Simulation summary

Lu2S2Se (Immm) by HSE06 -> calculated band gap 2.71 eV
Cd4SnS4Te (No. 160) by PBEsol (remark: without LO-TO splitting) -> highest phonon wavenumber at q = 0 (without LO–TO splitting) 247 cm-1
ordered ScTa0.5Nb0.5O4 (No. 2) by r2SCAN -> formation enthalpy -3.39 eV/atom
ordered Mg0.75Hg0.25Te (No. 215), at a pressure of 4 GPa by LDA -> calculated min. direct gap 1.204 eV